With optB88-vdW//rev-vdW-DF2, we obtain for the reaction RuCl(CO)2* → Ru(CO)2* + Cl* on Ru(0001) (remark: this method puts whole depositions too far uphill) a surface reaction energy ΔE, each adsorbate in its own cell of -0.36 eV. With optB88-vdW//rev-vdW-DF2, we obtain for C2H2* dissociation to 2 CH* on Mo(321) (remark: not checked against measurements) a surface reaction energy ΔE, each adsorbate in its own cell of 0.19 eV.